Calculated properties

We ran r2SCAN+rVV10 on Pb-doped m-Hf₀.₅Zr₀.₅O₂ (P21/c), 6.25 cat% Pb, with 3.12% compensating O vacancies (stress-free, one quasi-random Hf15Zr15Pb2O62 cell) (remark: not checked against measurements) and found that its shortest edge of the pseudocubic cell is 5.082 Å, its middle edge of the pseudocubic cell is 5.244 Å and its longest edge of the pseudocubic cell is 5.270 Å. We ran HSE06 on r2SCAN+rVV10 geometries on tetragonal (P42/nmc) HfO2 (clamped to the polar phase's (111) plane at -1% biaxial strain, in its own lowest orientation) (remark: not checked against measurements) and found that its calculated band gap is 6.32 eV. When CH₃Cl adsorbed on the Mo/N-terminated (001) surface of β-Mo₂N is calculated with rev-vdW-DF2 (remark: this method missed its lab check), the adsorption energy (negative if bound) is -0.76 eV and the formation energy (against CH4(g), HCl(g) and H2(g)) is 0.09 eV. We ran r2SCAN on wurtzite Al₀.₇₅Sc₀.₂₅N with 16.7% Ga on the cation sublattice ((0001) film at +1% biaxial strain, one quasi-random Al28Sc12Ga8N48 cell, uniform polarization reversal through the layered hexagonal structure) (remark: not checked against measurements) and found that its switching barrier is 274.5 meV per formula unit and its energy of the reversed state relative to the start, with the dopants left in place is 4.6 meV per formula unit. We ran PBE0-D3(BJ) on gaseous WO2H2 and found that its W-O distance (centre to ligand) is 1.684 Å, its W-H distance (centre to ligand) is 1.724 Å, its intrinsic atomic orbital charge on the central W is 1.58 e and its Bader charge on the central W is 2.50 e. When cyclo[C(CH₂CH₃)(SiI)CHCHCHCH]* → EtCp* + SiI* on Ni/Si-terminated NiSi(111) is calculated with optB88-vdW//rev-vdW-DF2 (remark: the same calculation in rev-vdW-DF2 missed its lab check), the activation barrier from the adsorbed reactant is 0.62 eV. When the reaction O-H* + Hf(NMe2)4 → O-Hf(NMe2)3* + HNMe2 (Hf(NMe2)4 = tetrakis(dimethylamido)hafnium) at a full inhibitor layer of dichlorodimethylsilane (bound by SiMe2Cl2 + H* → SiC2H6Cl* + HCl; 2.8 per nm²), less one molecule per cell, on amorphous SiO₂ surface with an OH density of 4.1 nm⁻² (1.45 nm² cell) is calculated with r2SCAN+rVV10 (remark: not checked against measurements; from a constrained structure, not a true saddle; one patch of a glass that a learned potential made; the slab has a lower form), the transition-state energy (relative to the separated reactants) is -0.75 eV and the activation barrier (from the adsorbed state) is 0.06 eV. When initially bare α-Al2O3(0001), after adsorbing 5.1 HF per nm² (1.37 nm² cell) is calculated with r2SCAN+rVV10 (remark: a rebuilt layer, which a real surface needn't reach), the mean Bader charge (added F bonded to 1 Al) is -0.88 e and the mean F-Al bond length (added F bonded to 1 Al) is 1.658 Å. We ran HSE06-D3(BJ)//r2SCAN+rVV10 on the reaction O-H* + Ru(EtCp)(dmpd) → O-Ru(EtCp)* + Hdmpd (Ru(EtCp)(dmpd) = (2,4-dimethylpentadienyl)(ethylcyclopentadienyl)ruthenium) on Cu2O(100) with 5.6 bridging OH per nm² (a model of copper's native oxide) (1.43 nm² cell) (remark: r2SCAN+rVV10 missed its lab check on barriers; crowded by its periodic images; the saddle may be that of another motion) and found that its activation barrier (from the adsorbed state) is 1.44 eV. We ran PBE0-D3(BJ)/SMD//B3LYP-D4 on neutral Ge–Si bond hydrolysis in GeH₂(SiH₃)–SiH₃ (SiGe cluster model) in water (3 further explicit waters, in pure water, an alternative to the lowest path found, direct path with no adduct) (remark: this method missed its lab check; ωB97M-V's barriers for Ge and SiGe are far above those from measured etch rates) and found that its Gibbs energy barrier at 25 °C (largest rise from the reactants or any minimum reached first) is 187.2 kJ/mol. When the Vac_C-Cl_C associate in 4H-CSi (4H polytype, charge +2, spin 1/2, on the quasi-cubic site of C and the quasi-cubic site of C, about C1 symmetry, nucleus: C with 4 Si at 1.87 to 1.89 Å, 1.87 Å from the atom with the most spin, mean of 2 alike) is calculated with PBEsol on HSE06 geometries, the isotropic ¹³C hyperfine coupling a is 22.0 MHz, the axial ¹³C hyperfine coupling b (A∥ = a + 2b) is 4.85 MHz and the net spin on the atom (in its Voronoi cell) is 0.052 electrons. When the addition WO₂Cl₂(g) + HI(g) → WO(OH)Cl₂I(g) is calculated with ωB97X-D3(BJ), the reaction entropy at 298 K and 1 bar is -134.3 J/(mol K) and the zero-point contribution to the reaction enthalpy is 14.5 kJ/mol. When a nonpolar o-phase (Pbcn) Hf₀.₅Zr₀.₅O₂ (001) film with 6 layers of metal ions and vacuum on both sides (indexed on a 5.0 × 5.7 × 5.2 Å cell, Hf and Zr in alternate planes, with 2 H2O taken up on each face per 28 Å² cell) is calculated with one-shot HSE06 on r2SCAN+rVV10 orbitals and geometries (remark: the same calculation in r2SCAN+rVV10 missed its lab check), the surface energy (mean of both faces, relative to the crystal and free H2O at 0 K) is -0.14 J/m² and the energy change from the bare film (per H2O taken up, negative if favorable) is -1.514 eV. When the reaction Ti(CH2)(CH3)Cp2* → Ti(CH3)Cp2* + CH2* on Si-terminated C54-TiSi2(111) is calculated with RPBE//rev-vdW-DF2, the activation barrier from the adsorbed reactant is 0.81 eV. We ran PBEsol on HSE06 geometries on the Vac_O-N_O associate in HfO₄Si in I4₁/amd (charge +2, spin 1/2, about Cs symmetry, nucleus: Si with 3 O at 1.63 Å and 1 N at 1.77 Å, 1.77 Å from the atom with the most spin) and found that its net spin on the atom (in its Voronoi cell) is 0.013 electrons. When one Ne atom in hydrogenated amorphous carbon (a-C:H) with 36% H (modelled as C96H54) (at one cell's bottleneck, centred 1.89 Å from the nearest atom of the undisturbed glass, closest contact Ne to H 1.99 Å) is calculated with rev-vdW-DF2 on r2SCAN+rVV10 geometries (remark: not checked against measurements; the glass is a bond-switching model), the barrier to permeation (highest point of the easiest path through the glass, relative to the free gas) is 0.55 eV and the barrier to diffusion (highest point of the easiest path through the glass, relative to the lowest site) is 0.67 eV.